DFT results

PET-OMat-S (machine-learned potential) predicts that Ir2Ni3 in I4/mmm has a frequency of the lowest Γ-point optical mode (negative values denote imaginary frequencies) of 81.08 cm^-1.
DFT-PBEsol gives Hf3Pd5 in P4/mmm an electronic density of states near the Fermi level (within about 0.2 eV) of 0.489 states/eV per atom, a Voigt–Reuss–Hill shear modulus of 56.93 GPa, a modulus of elasticity (Hill average) of 154.4 GPa, an elastic stiffness constant C11 of 223.6 GPa, an elastic stiffness constant C12 of 179.1 GPa and an elastic stiffness constant C13 of 128.2 GPa.
DFT-HSE06 predicts that Pb5CdSe6 in C2/m has a mass density of 7.926 g/cm^3, a mean nearest-neighbor separation of 2.953 Å, an a-axis length of 7.475 Å, a b of 12.89 Å, a c of 7.487 Å and a lattice angle β of the conventional cell of 109.6 °.
DFT-r2SCAN gives TiCo2Ni in I-4m2 (remark: doubtful) a formation enthalpy of -0.2 eV/atom.
HISS predicts that AuSi4Sb2 in C2/m (-1% isotropic strain within the (001) plane) has a volume per atom of 21 A^3/atom.
DFT-PBEsol gives SrPdCl6 in R-3m a volume per atom of 27 A^3/atom.
EAM (force field) predicts that MoCu in Pm-3m has a volume per atom of 14 A^3/atom.
DFT-PBEsol predicts that CrFe2Al in F-43m (remark: doubtful) has a θD from the mean sound velocity of 514.7 K.
PET-OMat-S (machine-learned potential) predicts that Cr3Ni5 in Cmmm has a formation enthalpy of 0.0 eV/atom.
DFT-r2SCAN predicts that TaVPd10 in C2/m has an electronic density of states near the Fermi level (within about 0.4 eV) of 0.723 states/eV per atom, a spin polarisation in the vicinity of the Fermi level of 22.43 % and a largest single-site spin moment (m_max) of 1.745 Bohr magnetons.
SCAN+rVV10 predicts that LaAlSe2 in Cm (external pressure of 1.5 GPa) has a photon energy at which the absorption coefficient reaches 10 μm⁻¹ of 1.407 eV, a reflectance R at λ = 589 nm of 43.31 %, an index of refraction at 589 nm of 4.026, an imaginary part of the refractive index at 589 nm of 1.774, an index of refraction at 193 nm of 1.982 and an imaginary part of the refractive index at 193 nm of 2.219.
Stillinger-Weber (force field) gives ordered Cd0.4Zn0.6S0.4Te0.6 in R3m a volume per atom of 27 A^3/atom.
DFT-r2SCAN gives Hf3TiRh4Si4 in Pm an electronic density of states near the Fermi level (within about 0.4 eV) of 0.611 states/eV per atom.
DFT-r2SCAN gives Fe3Pt2PdNi6 in Pmm2 (remark: doubtful: it includes the strain energy of another functional's geometry) a formation enthalpy of -0.2 eV/atom.
HSE12 gives TaPtSi in Pnma (-0.75% biaxial strain in the (001) plane) a computed energy band gap of 0.0 eV.
DFT-HSE06 gives ordered Cd0.125Mg0.875S0.75Se0.25 in P3m1 (+3% (0001) biaxial strain, out-of-plane dimension fixed) a computed energy band gap of 3.3 eV.
DFT-HSE06 gives Fe3Pt2Pd in P4/mmm (parallel (FM) spin order) a total magnetic moment per atom of 1.8 μ_B/atom.
SevenNet-0 (machine-learned potential) gives β1-potassium hexafluorouranate(IV) a frequency of the lowest Γ-point optical mode (negative values denote imaginary frequencies) of 53.25 cm^-1.
DFT (LDA) predicts that TiRuSi in Pnma (-4.5% isotropic strain within the (001) plane) has a computed energy band gap of 0.0 eV.
PBEsol+D3(BJ) gives rhombohedral BiAlO3 a computed energy band gap of 2.9 eV.
HSEsol predicts that VSn2S5Se in P3m1 has a computed energy band gap of 0.0 eV.
MACE-MPA-0 (machine-learned potential) predicts that ordered Cd0.5Hg0.5BeS2 in I-42m has a frequency of the lowest Γ-point optical mode (negative values denote imaginary frequencies) of 67.62 cm^-1.
DFT-r2SCAN gives MoGa12 in Im-3 (remark: doubtful) a computed energy band gap of 0.0 eV.
SevenNet-l3i5 (machine-learned potential) predicts that Pt2AuCu2Pd3 in C2/m (uniaxial strain ∥ [010]: +1.2%) has a volume per atom of 15 A^3/atom.